Compound	Space group	System	Theory	Theoretical bandgap [eV]	experiment
V₂Sn₂S₅Se₃	Pm	-	HSE06+D3(BJ)	0.00	-
Mg₂La₃AlO₈	Amm2	-	HSE	3.78	-
AlGaS₂Te	Cc	-	r2SCAN0	3.88	-
orthorhombic I	-	-	evGW0@PBEsol	1.61	band gap 1.3 eV
ordered Hf₁.₅Ti₀.₅N	Amm2	biaxial ε∥ = +1%, (001) plane	HSE	0.00	-
HfRh₄In₂Si	P4/mmm	-	rMS-RPBEl	0.00	-
HfTiZr2S8	C2	-	HSE06+D3(BJ)	1.36	-
Sr₄NbSb₃O₁₄	Cm	biaxial ε∥ = +1%, (001) plane	HSE	2.18	-
GeCl₃	R-3	-	DD-RSH-CAM	7.07	-
ZrSnSe2Te2	P-3m1	-1.5% biaxial strain in the (0001) plane	HSE06+D3(BJ)	0.00	-
RbCdCl₃	Pm-3m	at the lattice parameters of RbMnCl₃	revTPSS	2.23	-
CsSbTe₂	R3m	-	vdW-DF2	0.65	-